HSE12 run on NaCl-type gallium mononitride(1 1 0) slab, 13.4 Å film finished: ionization potential (IP) = 5.43 eV; vs lab value: GaN (P63mc): ionisation energy = 7.5 eV (p-type; sum of electron affinity and band gap)
r2SCAN+D3(BJ) run on AgCu(0 0 1) slab [P4/nmm], 14.0 Å film (remark: doubtful: it includes the strain energy of another functional's geometry) finished: surface formation energy = 1.41 J m⁻²
r²SCAN run on Y2FePt3Si4 [C222], substitutional Lu impurity at the Y site (Lu_Y), 1 in 6 finished: substitution energy E_sub = 0.35 eV
HSE run on Co4Pt3Ni(0 1 0) slab [Immm], 7.5 Å film (remark: doubtful: the cells may be in different spin or electronic states, so their differences needn't come from the stated change) finished: work function φ = 4.56 eV
rVV10 run on BiSbSeTe2 [R-3m], 2D sheet, 3 layers (remark: doubtful) finished: ionization potential (IP) = 5.09 eV
CAM-B3LYP run on YBiC3N6 [R3c] (remark: doubtful: it includes the strain energy of another functional's geometry) finished: mixing energy relative to Y2C3N6 and Bi2C3N6 in the R-3c structure = -5.840 meV per atom
GGA-PBEsol run on Au2Pd3Sn2 [C2/m], (100) surface, 9.0 Å film finished: work function φ = 4.69 eV
HISS run on FePt2 [I41/amd], (001) surface, 11.5 Å film (remark: doubtful: it includes the strain energy of another functional's geometry) finished: surface formation energy = 2.17 J m⁻²
HSE06+D3(BJ) run on WMo2Se4Te2 [Cm], 2D sheet, 2 layers finished: theoretical smallest valence-to-conduction band gap at the same k-point = 1.283 eV
GGA-PBEsol run on RhPt5, (100) slab, about 10 Å thick, with Ni for the outermost Pt finished: theoretical band gap Eg = 0.00 eV
HISS run on Ca2AuCuP2 [P-6m2], neutral P-site vacancy (V_P) (next to 3 Cu), 24-atom cell finished: N(E) within ~0.4 eV of EF = 0.201 states/eV per atom
r²SCAN run on Zr3GeO8 [I-42m], substitutional W impurity at the Ge site (W_Ge), 1 in 4 finished: substitution energy E_sub = 1.10 eV
r²SCAN run on YC2 [C2/m], neutral C vacancy (next to 2 C), 24-atom cell finished: average outward displacement of the defect's nearest neighbors = 0.274 Å, maximum change in position of a host atom = 0.614 Å
r²SCAN run on enargite-type copper(I) tetrathiophosphate, substitutional Bi impurity at the S site (Bi_S) (site 2 of 3), 1 in 16 finished: lattice parameter a = 7.232 Å, lattice parameter b = 6.373 Å, unit cell dimension c = 6.135 Å, average of the 4 shortest interatomic distances from the doping site = 2.574 Å, per-atom volume change ΔV/V0 = 3.098 %
HSE run on melilite-type Sr2CoGe2O7 (remark: doubtful) finished: theoretical width of the largest electronic gap close to EF = 3.204 eV
r²SCAN run on CaLa2SbN [P4/mmm] finished: lattice parameter a = 5.065 Å, unit cell dimension c = 4.912 Å
rSCAN run on Ga8PAs7 [Fmm2], neutral Ga antisite on the As site (Ga_As) (site 2 of 3), 32-atom cell, from the pure elements (remark: doubtful: it includes the strain energy of another functional's geometry) finished: defect formation energy = 2.14 eV
HSE run on FeCoPt4Ni4 [P4mm] (remark: doubtful: it includes the strain energy of another functional's geometry) finished: heat of formation = -0.33 eV atom⁻¹
GGA-PBEsol run on MgHgZn2Te4 [R3m], neutral Zn-site vacancy (V_Zn) (site 2 of 2), 32-atom cell, from the pure elements finished: defect formation energy = 2.14 eV
r2SCAN+rVV10 run on Zr2Fe3Si(10-10) slab [P63/mmc], 8.5 Å film finished: N(E) within ~0.2 eV of EF = 0.667 states/eV per atom, spin polarization near the Fermi level = -13.21 %, maximum spin magnetic moment on a single atom = 2.973 Bohr magnetons
SG4 run on Cu2CdO4 [I41/a] finished: G_Hill = 50.74 GPa, polycrystalline Young's modulus (Hill) = 135.9 GPa, C11 = 188.3 GPa, C12 = 93.55 GPa
HSE run on KAgF4 (potassium tetrafluoroargentate) [I4/mcm], neutral K-site vacancy (V_K), 24-atom cell finished: theoretical width of the largest electronic gap close to EF = 3.228 eV, theoretical HOMO-LUMO energy gap ΔEHL = 0.000 eV, total spin magnetic moment of the cell = 1 Bohr magnetons, maximum spin magnetic moment on a single atom = 0.111 Bohr magnetons
r²SCAN run on La3Pt2In3 [P-62m], substitutional Ca impurity at the La site (Ca_La), 1 in 9 (remark: doubtful: it includes the strain energy of another functional's geometry) finished: substitution energy E_sub = 0.57 eV
r2SCAN+rVV10+SOC run on HfNb2C2 [C2/m], V substituting for Nb, 1 in 14 finished: N(E) within ~0.4 eV of EF = 0.318 states/eV per atom
TASK run on PbTe2 [Pnnm] finished: theoretical band gap Eg = 1.03 eV
r²SCAN run on K2NiF4-type Ca2SiO4 [I4/mmm], (001) surface, 5.8 Å film finished: electron affinity χ = 0.70 eV
DD-RSH-CAM run on Cs2NaFeBr6 [I4/mmm], neutral Br vacancy, 30-atom cell (remark: not the ground state) finished: theoretical HOMO-LUMO energy gap ΔEHL = 3.132 eV, total spin magnetic moment of the cell = 14 Bohr magnetons, maximum spin magnetic moment on a single atom = 4.395 Bohr magnetons
GGA-PBEsol run on HfZrN2 [P-6m2], substitutional Ti impurity at the Hf site (Ti_Hf), 1 in 9 finished: N(E) within ~0.4 eV of EF = 0.265 states/eV per atom
optB88-vdW run on Nb3Au(1 1 0) slab [P4/mmm], 9.5 Å film (remark: doubtful) finished: N(E) within ~0.2 eV of EF = 1.042 states/eV per atom
r²SCAN run on Fe6Co5Pt [P-3m1] finished: N(E) within ~0.4 eV of EF = 0.614 states/eV per atom, spin polarization near the Fermi level = -55.57 %, maximum spin magnetic moment on a single atom = 3.184 Bohr magnetons
r2SCAN+rVV10 run on Y3Co2Ni [P4/mmm], (110) surface, 4.7 Å film (remark: doubtful) finished: N(E) within ~0.2 eV of EF = 0.646 states/eV per atom
r²SCAN run on FeB-type hafnium monosilicide, neutral Si self-interstitial (Si_i), 32-atom cell finished: N(E) within ~0.4 eV of EF = 0.314 states/eV per atom